a calculation of effective masses (r2SCAN on HSE06's structure, without spin-orbit coupling) gives Zn4SeS3 (space group R3m) a density-of-states mass of the electrons of 0.18 mₑ, a density-of-states mass of the holes of 2.12 mₑ, a mean hole mass of 0.92 mₑ, an electrons' least distance to the next band, among the states near their edge of 1.02 eV, an electron mass in the lightest direction of 0.19 mₑ and an electron mass in the heaviest direction of 0.19 mₑ.